Si2CGe [Cmm2], +2% uniaxial strain along [001] by GFN1-xTB (tight binding) → density of states within about 0.4 eV of the Fermi level 0.059 states/eV per atom
W5Se8 [C2/m, no. 12], constrained to the W5Te8 lattice by DFT (LDA) → density of states within about 0.4 eV of the Fermi level 0.673 states/eV per atom
Ge6Si5C5 [Cm], at 2 GPa by DFT-PBEsol → density of states within about 0.4 eV of the Fermi level 0.228 states/eV per atom
Fe14CoIn [Cmmm, no. 65] by DFT-PBEsol → density of states within about 0.4 eV of the Fermi level 0.904 states/eV per atom, spin polarisation near the Fermi level 5.81 %, largest spin moment on one atom 2.321 μB
NiPtAg4Cu10 [Pm, no. 6], uniaxially strained by -1.5% along [001] by r²SCAN+SOC → density of states within about 0.4 eV of the Fermi level 0.374 states/eV per atom
Pt3Ni5 [R3m, no. 160], ferromagnetic by DFT (LDA) → density of states within about 0.4 eV of the Fermi level 1.595 states/eV per atom, spin polarisation near the Fermi level -52.20 %, largest spin moment on one atom 0.742 μB
Pb3ZrTiRuO9 [Amm2, no. 38], (100)-plane biaxial strain: +2.4% by DFT-r2SCAN → density of states within about 0.4 eV of the Fermi level 0.122 states/eV per atom, spin polarisation near the Fermi level -88.55 %, largest spin moment on one atom 1.215 μB, energy relative to the unstrained cell 9.883 meV/atom, mean in-plane stress, positive in tension 4.559 GPa
Zr3Si [Pm-3m, no. 221] by DFT-HSE06 → density of states within about 0.4 eV of the Fermi level 0.792 states/eV per atom
Nb12As3P [Fm-3, no. 202], constrained to the V12As3P lattice by DFT-PBEsol (remark: doubtful: the average over energy may be far from the value at the Fermi level itself, and can even change the other way) → density of states within about 0.4 eV of the Fermi level 0.519 states/eV per atom
Sn3Si5C6Ge2 [P3m1, no. 156], +1.6% biaxial (0001) strain at constant perpendicular cell length by r²SCAN+rVV10 → density of states within about 0.4 eV of the Fermi level 0.101 states/eV per atom, energy relative to the unstrained cell 7.140 meV/atom, mean in-plane stress, positive in tension 4.786 GPa
VTeS [P2/m, no. 10], ferromagnetic by HSE06+D3(BJ) → density of states within about 0.4 eV of the Fermi level 0.140 states/eV per atom, spin polarisation near the Fermi level 19.77 %, largest spin moment on one atom 1.719 μB
Ti7CoCu8 [Pmm2, no. 25], uniaxially strained by -3% along [001] by DFT-r2SCAN → density of states within about 0.4 eV of the Fermi level 0.630 states/eV per atom, energy relative to the unstrained cell 4.401 meV/atom, uniaxial stress, positive in tension -3.405 GPa
HfNb3Co8Cu4 [Pm-3m, no. 221], constrained to the HfNb3Co8Al4 lattice by DFT-r2SCAN → density of states within about 0.4 eV of the Fermi level 0.700 states/eV per atom
Lu9Al3O2 [P-3m1, no. 164], constrained to the Sc9Al3O2 lattice by DFT-r2SCAN → density of states within about 0.4 eV of the Fermi level 0.619 states/eV per atom
FePdSe4 [P21/c, no. 14] by DFT-r2SCAN → density of states within about 0.4 eV of the Fermi level 0.620 states/eV per atom, shear modulus (Hill average) 47.84 GPa, Young's modulus (Hill average) 124.7 GPa, Poisson's ratio (Hill average) 0.303, longitudinal speed of sound in a polycrystal 4.790 km/s, transverse speed of sound in a polycrystal 2.545 km/s
RhSn2 [Cmce, no. 64], under uniaxial strain of +2% in the [100] direction, other dimensions fixed by r²SCAN+SOC (remark: doubtful: the average over energy may be far from the value at the Fermi level itself, and can even change the other way) → density of states within about 0.4 eV of the Fermi level 0.357 states/eV per atom
Ir2Pb5 [C2/c, no. 15], constrained to the Ir2In5 lattice by DFT-r2SCAN → density of states within about 0.4 eV of the Fermi level 0.500 states/eV per atom
Cd4Cu2S5O [C2/m, no. 12], at a pressure of 5 GPa by DFT-HSE06 → density of states within about 0.4 eV of the Fermi level 0.114 states/eV per atom
AlInBi4Se8 [P2/m], +2% uniaxial strain along [100] by r²SCAN-L → density of states within about 0.4 eV of the Fermi level 0.373 states/eV per atom
Pd2Pt13 [P-1, no. 2] by r²SCAN+SOC → density of states within about 0.4 eV of the Fermi level 1.399 states/eV per atom
Ga6IrTeSe [P-62m] by DFT-PBEsol (remark: doubtful) → density of states within about 0.4 eV of the Fermi level 0.318 states/eV per atom
Sr4Ti4O11 [Amm2, no. 38] by TPSS → density of states within about 0.4 eV of the Fermi level 0.261 states/eV per atom, spin polarisation near the Fermi level 26.04 %, largest spin moment on one atom 0.380 μB
AgFe4MnSe8 [F-43m] by DFT-PBEsol (remark: not the ground state) → density of states within about 0.4 eV of the Fermi level 1.022 states/eV per atom, spin polarisation near the Fermi level -38.34 %, largest spin moment on one atom 3.286 μB
ZrNbCu2Sn4 [Cmm2, no. 35], P4mm-ordered by DFT-r2SCAN → density of states within about 0.4 eV of the Fermi level 0.314 states/eV per atom
LaMnNP [P4/nmm], spins alternating (110) planes by rev-vdW-DF2+SOC → density of states within about 0.4 eV of the Fermi level 0.589 states/eV per atom, largest spin moment on one atom 0.502 μB, largest orbital moment on one atom, in size 0.016 μB
PdCu4 [P42/m], +2.4% biaxial strain in the (001) plane by DFT-HSE06 → density of states within about 0.4 eV of the Fermi level 0.214 states/eV per atom
MgMnRu2 [R-3m], +1.5% biaxial strain in the (0001) plane by DFT-PBEsol → density of states within about 0.4 eV of the Fermi level 1.116 states/eV per atom, largest spin moment on one atom 2.430 μB, energy relative to the unstrained cell 6.792 meV/atom, mean in-plane stress, positive in tension 5.382 GPa
Sc6CrIr5 [Immm, no. 71], at a pressure of 3 GPa by MVS → density of states within about 0.4 eV of the Fermi level 0.219 states/eV per atom, spin polarisation near the Fermi level 21.98 %, largest spin moment on one atom 3.633 μB
Zr6CN5 [C2/m, no. 12], uniaxially strained by -1% along [010] by DFT-PBEsol → density of states within about 0.4 eV of the Fermi level 0.283 states/eV per atom, energy relative to the unstrained cell 1.562 meV/atom, uniaxial stress, positive in tension -3.997 GPa
W3ZrS6Te2 [Imm2] by DFT-r2SCAN → density of states within about 0.4 eV of the Fermi level 0.372 states/eV per atom
In3Al4P4Sb3 [R3m] by DFT (LDA) → density of states within about 0.4 eV of the Fermi level 0.130 states/eV per atom
Ba4BiO6 [R-3c, no. 167], (10-10)-plane biaxial strain: +1.2% by DFT-HSE06 → density of states within about 0.4 eV of the Fermi level 0.227 states/eV per atom, energy relative to the unstrained cell 2.299 meV/atom, mean in-plane stress, positive in tension 1.567 GPa